Computed values

HSE predicts that rhombohedral NaSr3OsO6 [R-3c, #167] has a computed lowest direct bandgap of 2.80 eV.
r²SCAN gives tetragonal Hf2Nb2Zn [I4/mmm, #139] a ratio of absorption cross-section to particle volume for a small sphere suspended in water at wavelengths of 400 to 700 nm of 13 μm²/μm³ and a ratio of absorption cross-section to particle volume for a small sphere suspended in water at wavelengths of 700 to 1350 nm of 5.1 μm²/μm³.
HSE gives cubic Sr8MnFe7O24 [Pm-3m, #221] a highest Fe on-site moment magnitude within atom-centered spheres of 3.63 μ_B and a highest Mn on-site moment magnitude within atom-centered spheres of 2.87 μ_B.
r2SCAN+U+rVV10 predicts that cubic Cs2WBr6 [Fm-3m, #225] has a K/G of 2.22, a longitudinal sound velocity v_L of 2.22 km s⁻¹, a transverse elastic wave velocity v_t of 1.18 km s⁻¹, a mean acoustic wave velocity of 1.31 km s⁻¹, a Debye temperature T_D of 121 K and a κ_L,min of 0.24 W/m-K.